Calculated properties

Crystal, Space group, Case, Theory, Result
GaO₂Ta, No. 11, -, r2SCAN, density 7.82 g/cm³; energy above competing phases 56 meV/atom; cohesive energy 6.27 eV/atom; states at Fermi level 0.10 per eV per atom
Fe₄ScSi₂, No. 58, spin-unpolarized, r2SCAN, density 6.30 g/cm³; cohesive energy 4.71 eV/atom; states at Fermi level 1.45 per eV per atom